compound & symmetry & system & theory & remark & result \\
\hline
Ir2PtNiSi4 & Pm & Al substituting for Si (site 2 of 4), 1 in 16 & PBE+rVV10L & - & electronic density of states near the Fermi level (within about 0.4 eV) 0.260 states/eV per atom \\
Na6HgSb & P-6m2 & neutral O interstitial, 24-atom cell & SCAN & - & electronic density of states near the Fermi level (within about 0.4 eV) 0.331 states/eV per atom \\
TiNbInC & P-6m2 & - & DFT-PBE & - & electronic density of states near the Fermi level (within about 0.4 eV) 0.398 states/eV per atom \\
ordered Sn$_{0.5}$Si$_{0.3}$Ge$_{0.2}$ & R3m & - & DFT-PBEsol & - & electronic density of states near the Fermi level (within about 0.4 eV) 0.175 states/eV per atom; mixing energy relative to SnGe and SnSi in the R3m structure 7.776 meV/atom \\
SnGe & P-3m1 & neutral Sn vacancy (next to 4 Ge), 32-atom cell & SCAN & - & electronic density of states near the Fermi level (within about 0.4 eV) 0.175 states/eV per atom \\
Fe5Rh4Co & P4/m & Pt substituting for Fe (8-fold site), 6.67% Pt & DFT-PBE & doubtful: the average over energy may be far from the value at the Fermi level itself, and can even change the other way & electronic density of states near the Fermi level (within about 0.4 eV) 0.941 states/eV per atom; spin polarization near the Fermi level -47.17 % \\
nickel trialuminide (NiAl$_{3}$) & P-6m2 & Cu$_{Ni}$ defect, 25% Cu-doped & DFT-PBE & - & electronic density of states near the Fermi level (within about 0.4 eV) 0.420 states/eV per atom \\
ordered Zr$_{0.75}$Ti$_{0.25}$Si & Pm & Al$_{Si}$ defect (site 2 of 4), 1 out of 16 & DFT (LDA) & - & electronic density of states near the Fermi level (within about 0.4 eV) 0.372 states/eV per atom \\
La2Zn6SnGe2 & Amm2 & - & DFT-PBEsol & - & electronic density of states near the Fermi level (within about 0.4 eV) 0.196 states/eV per atom; mixing energy relative to La$_{2}$Zn$_{6}$Ge$_{3}$ and La$_{2}$Zn$_{6}$Sn$_{3}$ in the P-62m structure 8.413 meV/atom \\
BaIr$_{2}$P$_{2}$ & I4/mmm & - & AM05 & - & electronic density of states near the Fermi level (within about 0.4 eV) 0.460 states/eV per atom \\
Pt2CuAl6 & P-3m1 & - & DFT-PBEsol & - & electronic density of states near the Fermi level (within about 0.4 eV) 0.345 states/eV per atom \\
Sr4Sn2BiSbP4 & I4mm & - & PBE+D3(BJ) & - & electronic density of states near the Fermi level (within about 0.4 eV) 0.259 states/eV per atom; mixing energy relative to Sr$_{2}$SnBiP$_{2}$ and Sr$_{2}$SnSbP$_{2}$ in the P4mm structure 0.439 meV/atom \\
IrPtNi$_{2}$Si$_{4}$ & Pm & Al$_{Ni}$ defect (site 2 of 2), 1 out of 8 & DFT-PBEsol & - & electronic density of states near the Fermi level (within about 0.4 eV) 0.301 states/eV per atom \\
ScNi2 & Fd-3m & neutral Ni vacancy, 24-atom cell & DFT-r2SCAN & - & electronic density of states near the Fermi level (within about 0.4 eV) 0.770 states/eV per atom \\
pyrite-type palladium diselenide & - & v$_{Se}^{0}$ defect, calculated in a cell of 24 atoms & DFT-PBE & - & electronic density of states near the Fermi level (within about 0.4 eV) 0.604 states/eV per atom \\
Y2Pd2Pb & P4/mbm & neutral Pb vacancy, 30-atom cell & DFT-r2SCAN & - & electronic density of states near the Fermi level (within about 0.4 eV) 0.533 states/eV per atom \\